{"compound": "vacant O site near the boundary between non-crystalline HfO₂ and non-crystalline InGa₃Zn₂O₈", "system": "5.0 Å into the amorphous InGa3Zn2O8 from interface 1, at a site bonded to 2 Ga + 1 Zn", "method": "DFT-r2SCAN", "remark": "one site in one model; shallow levels aren't counted; includes a wider rearrangement of the stack; a lower structure may be missing", "most stable charge state over the full EF range of the a-InGa₃Zn₂O₈ bandgap [e]": 2}